| crystal | system | theory | remark | isotropic ¹⁴N hyperfine coupling a [MHz] | axial ¹⁴N hyperfine coupling b (A∥ = a + 2b) [MHz] |
|---|---|---|---|---|---|
| β-silicon nitride | interstitial silicon (Si_i), charge +3, spin 1/2, about Cs symmetry, nucleus: N with 4 Si at 1.81 to 1.90 Å, 4.07 Å from the atom with the most spin | r2SCAN on HSE06 geometries | in a test radical the isotropic part was over 25% off the all-electron value | 1.21 | 0.24 |